Relaxed structures from a DFT study of these cases, among others:
- the reaction ZrI2* + F* + HI(g) → ZrI3* + HF(g) at a top Zr atom (originally bonded to 6 F) on β-ZrF4(-111)
- the reaction ZrI3* + F* → Zr vacancy + ZrFI3(g) at a top Zr atom (originally bonded to 6 F) on β-ZrF4(-111)
- the reaction Zr* + 4 F* → Zr vacancy + ZrF4(g) at a top Zr atom (originally bonded to 6 F) on β-ZrF4(-111)
- the reaction Zr* + 4 F* + 3 HI(g) → Zr vacancy + ZrFI3(g) + 3 HF(g) at a top Zr atom (originally bonded to 6 F) on β-ZrF4(-111)
- the etch reaction ZrF4(s) + 3 HI(g) → ZrFI3(g) + 3 HF(g) of bulk ZrF4 (C2/c)
- the reaction ZrI2* + F* + SiI4(g) → ZrI3* + SiFI3(g) at a top Zr atom (originally bonded to 6 F) on β-ZrF4(-111)
- the reaction Zr* + 4 F* + 3 SiI4(g) → Zr vacancy + ZrFI3(g) + 3 SiFI3(g) at a top Zr atom (originally bonded to 6 F) on β-ZrF4(-111)
- a top Zr atom (originally bonded to 6 F) carrying 2 I (the surface has 2 F fewer) on β-ZrF4(-111)

They can include metastable forms and reference structures, such as a clean host or a free molecule. Learned potentials proposed many of the starting structures, and made any amorphous part.

A slab (F105I3Zr27), relaxed in r2SCAN+rVV10 with the first 40 atoms held:
135
Lattice="12.5928 0 0 -5.6259 14.2797 0 0 0 30" pbc="T T F"
F 6.562 5.092 6
F 6.148 13.282 6.018
F -0.37 8.184 6.238
F 1.135 10.67 6.421
F 6.27 8.835 6.526
F -0.159 4.394 6.559
F 0.443 13.901 6.705
F 3.51 0.959 6.776
F 0.489 1.557 6.794
F 4.364 11.042 6.801
F -3.847 11.376 6.829
F 8.179 2.036 6.931
F 2.119 6.652 6.933
F -2.265 6.295 7.135
F 5.268 2.695 7.272
Zr 12.093 0.12 7.498
Zr 0.02 9.569 7.461
F -1.667 10.677 7.642
F 10.385 1.208 7.726
Zr 5.885 4.556 7.659
F 4.163 5.598 7.713
Zr 5.387 9.849 7.846
Zr 4.942 0.502 7.925
Zr -1.109 5.087 8.024
F 9.955 3.728 8.215
F 3.912 8.376 8.154
F -2.123 13.208 8.306
F -4.617 13.315 8.34
F 6.993 10.913 8.529
F 7.528 3.866 8.616
F 1.436 8.527 8.563
Zr -3.421 11.593 8.655
F 5.202 13.104 8.728
Zr 8.681 2.07 8.759
F 0.542 6.084 8.799
Zr 2.582 6.747 8.757
F -1.248 8.412 8.835
F 6.688 1.378 8.873
F 6.454 6.139 8.859
F 0.396 10.797 9.154
F 6.299 8.592 9.304
F -3.417 9.6 9.378
F 8.811 0.09 9.456
F -0.125 1.034 9.49
F 3.928 1.604 9.522
F -0.367 3.662 9.499
F 4.393 10.836 9.536
F 0.049 13.406 9.451
F 5.027 3.987 9.566
F 2.657 4.773 9.644
F -1.966 6.075 9.772
F 4.334 6.824 10.069
F 8.294 7.26 10.119
F -1.766 11.541 10.172
F 2.143 12.142 10.187
F 10.343 2.103 10.253
Zr -2.428 8.005 10.397
Zr 4.07 12.69 10.38
F -4.29 12.037 10.601
F 1.644 2.692 10.738
F 7.939 2.677 10.749
Zr 6.253 7.152 10.702
Zr 3.644 3.181 10.794
F 1.873 7.244 10.786
Zr 0.137 11.906 10.834
Zr -0.372 2.285 11.082
F -0.494 7.897 11.098
F 5.946 12.83 11.102
F 6.808 5.187 11.195
F 0.793 9.924 11.424
F 5.602 2.818 11.63
F 5.641 9.005 11.55
F -2.516 9.39 11.8
F -0.426 13.769 11.824
F 0.358 0.492 11.888
F -0.794 4.176 11.921
F 3.633 14.048 11.907
F 4.018 11.33 11.994
F 9.244 4.339 12.078
F 3.562 4.692 12.101
F 3.501 1.687 12.187
F -2.586 6.771 12.154
F 3.114 8.943 12.172
F -3.073 13.581 12.315
F 5.083 6.702 12.41
F 7.458 7.427 12.397
Zr 7.302 3.655 12.453
Zr 1.063 8.159 12.453
F -0.998 11.417 12.53
F 1.439 12.049 12.508
Zr 7.552 12.762 12.514
F 10.879 1.814 12.65
F -0.104 6.444 12.989
F 6.294 11.122 13.061
F -3.766 11.166 13.054
F 0.761 2.667 13.182
Zr 4.734 9.712 13.233
F 8.133 1.993 13.255
Zr -1.821 5.25 13.347
F 2.324 6.703 13.363
F -0.742 8.833 13.527
F 5.549 13.532 13.527
Zr -1.466 14.255 13.514
F 5.603 4.275 13.607
F 7.842 5.215 13.814
Zr 9.735 0.608 13.891
Zr 4.095 5.785 14.024
F 9.085 8.766 14.04
F 1.569 9.578 13.952
Zr -2.123 10.371 13.984
F 5.213 1.445 14.144
F 6.441 8.912 14.221
F 10.169 3.696 14.313
F 2.987 3.96 14.341
F 4.118 8.116 14.305
F -4.715 13.193 14.322
F 2.922 13.25 14.267
F 0.281 13.292 14.382
F 2.624 1.007 14.524
Zr 7.772 7.266 14.506
F 3.632 10.835 14.511
F -2.116 12.579 14.476
Zr 1.568 11.648 14.574
F 9.76 6.446 14.685
F 5.921 6.425 14.868
F -0.274 10.873 14.969
Zr 1.531 2.679 15.09
F 8.917 1.141 15.515
I 0.072 5.102 15.754
F 3.568 5.951 15.82
F -2.64 10.324 15.792
I 11.917 1.173 16.02
F 7.876 7.562 16.351
F 1.888 11.814 16.414
I 2.751 2.634 17.529

A slab (F105I3Zr27), relaxed in r2SCAN+rVV10 with the first 40 atoms held:
135
Lattice="12.5928 0 0 -5.6259 14.2797 0 0 0 30" pbc="T T F"
F 6.562 5.092 6
F 6.148 13.282 6.018
F -0.37 8.184 6.238
F 1.135 10.67 6.421
F 6.27 8.835 6.526
F -0.159 4.394 6.559
F 0.443 13.901 6.705
F 3.51 0.959 6.776
F 0.489 1.557 6.794
F 4.364 11.042 6.801
F -3.847 11.376 6.829
F 8.179 2.036 6.931
F 2.119 6.652 6.933
F -2.265 6.295 7.135
F 5.268 2.695 7.272
Zr 12.093 0.12 7.498
Zr 0.02 9.569 7.461
F -1.667 10.677 7.642
F 10.385 1.208 7.726
Zr 5.885 4.556 7.659
F 4.163 5.598 7.713
Zr 5.387 9.849 7.846
Zr 4.942 0.502 7.925
Zr -1.109 5.087 8.024
F 9.955 3.728 8.215
F 3.912 8.376 8.154
F -2.123 13.208 8.306
F -4.617 13.315 8.34
F 6.993 10.913 8.529
F 7.528 3.866 8.616
F 1.436 8.527 8.563
Zr -3.421 11.593 8.655
F 5.202 13.104 8.728
Zr 8.681 2.07 8.759
F 0.542 6.084 8.799
Zr 2.582 6.747 8.757
F -1.248 8.412 8.835
F 6.688 1.378 8.873
F 6.454 6.139 8.859
F 0.396 10.797 9.154
F 6.299 8.592 9.304
F -3.417 9.6 9.378
F 8.811 0.09 9.456
F -0.125 1.034 9.49
F 3.928 1.604 9.521
F -0.367 3.662 9.499
F 4.393 10.836 9.536
F 0.049 13.406 9.45
F 5.027 3.987 9.566
F 2.657 4.773 9.644
F -1.966 6.075 9.772
F 4.334 6.824 10.07
F 8.294 7.259 10.119
F -1.767 11.54 10.171
F 2.143 12.142 10.186
F 10.342 2.103 10.253
Zr -2.428 8.005 10.397
Zr 4.07 12.69 10.38
F -4.29 12.036 10.601
F 1.644 2.693 10.739
F 7.939 2.677 10.749
Zr 6.253 7.152 10.701
Zr 3.644 3.181 10.794
F 1.873 7.244 10.786
Zr 0.137 11.905 10.833
Zr -0.373 2.284 11.082
F -0.494 7.897 11.097
F 5.945 12.83 11.102
F 6.807 5.186 11.195
F 0.793 9.923 11.424
F 5.641 9.004 11.55
F 5.601 2.818 11.63
F -2.516 9.389 11.8
F -0.427 13.769 11.823
F 0.358 0.491 11.888
F -0.795 4.175 11.92
F 3.633 14.048 11.906
F 4.017 11.33 11.994
F 9.243 4.34 12.078
F 3.563 4.693 12.1
F 3.501 1.687 12.186
F -2.586 6.771 12.154
F 3.113 8.942 12.172
F -3.074 13.58 12.314
F 5.084 6.703 12.41
F 7.458 7.427 12.397
Zr 7.302 3.655 12.453
Zr 1.062 8.158 12.452
F -0.998 11.416 12.529
F 1.439 12.048 12.507
Zr 7.551 12.761 12.514
F 10.879 1.813 12.649
F -0.104 6.443 12.989
F 6.294 11.121 13.061
F -3.767 11.166 13.054
F 0.76 2.666 13.182
Zr 4.733 9.712 13.232
F 8.133 1.992 13.255
Zr -1.821 5.249 13.347
F 2.324 6.703 13.362
F -0.743 8.833 13.527
F 5.548 13.532 13.526
Zr -1.466 14.255 13.513
F 5.603 4.274 13.607
F 7.841 5.214 13.814
Zr 9.734 0.607 13.89
Zr 4.095 5.785 14.023
F 9.084 8.766 14.04
F 1.569 9.577 13.951
Zr -2.124 10.371 13.984
F 5.213 1.444 14.143
F 6.44 8.911 14.22
F 10.169 3.695 14.312
F 2.985 3.959 14.339
F 4.117 8.115 14.305
F -4.715 13.193 14.322
F 2.922 13.249 14.267
F 0.28 13.291 14.381
F 2.623 1.006 14.523
Zr 7.771 7.265 14.505
F 3.631 10.835 14.511
F -2.116 12.578 14.475
Zr 1.568 11.647 14.573
F 9.76 6.445 14.684
F 5.921 6.424 14.87
F -0.274 10.872 14.969
Zr 1.53 2.678 15.09
F 8.916 1.14 15.515
I 0.072 5.102 15.754
F 3.567 5.95 15.819
F -2.64 10.324 15.791
I 11.917 1.172 16.02
F 7.876 7.563 16.35
F 1.888 11.814 16.413
I 2.752 2.635 17.528
